DFT results

CuMn2S3 (Ibam), (130) surface / r2SCAN meta-GGA / surface formation energy 0.43 J m⁻²
CoMo (201) (#123) / r2SCAN meta-GGA / surface formation energy 3.12 J m⁻²
Pd9Te (#129), double counting: fixed, bands: pbesol, kelvin: 600 / PBEsol+DMFT at 600 K with a fixed double counting / relative DMFT spectral weight of the magnetic ions at the poorer gap edge (taken as 0 for no gap or a gap set by a wide band) 0.00 %
FeRuAl2 (P4/mmm) / r2SCAN meta-GGA / largest atomic magnetic moment 2.43 Bohr magnetons / net magnetization 0.00 T / magnitude of the spin polarization at the Fermi level 0.00 % / E(lowest non-FM order) − E(FM) -33.9 meV per magnetic atom
W2O3 (tungsten(III) oxide) (#167) / r2SCAN meta-GGA / density 13.06 g cm⁻³ / formation energy ΔEcp relative to the most competing phases 222 meV/atom / energy of cohesion 6.56 eV atom⁻¹ / total density of states (TDOS) at EF 0.08 per eV per atom
V2NbC2Se2 (#164) / r2SCAN meta-GGA / shear modulus of elasticity 45 GPa / Young's modulus E 110 GPa
Cu8Sr16O23 (#2) / r²SCAN+U / magnetic moment per atom 0.00 μ_B/atom
V7Tc7Ni3Al4B14 (Amm2), (115) surface, no spin / DFT (PBEsol) / surface formation energy 2.61 J m⁻²
GaCoYTe5 (#156) / r²SCAN+rVV10 / formation energy per atom -0.59 eV atom⁻¹
Nb6TcBi (Pm-3) / r2SCAN meta-GGA / magnetic moment per atom 0.00 μ_B/atom
Mo8Ni3N12 (#12) / r2SCAN meta-GGA / formation energy per atom -0.40 eV atom⁻¹
Li2B3O2N2F (Cmc21) / r2SCAN meta-GGA / magnetic moment per atom 0.00 μ_B/atom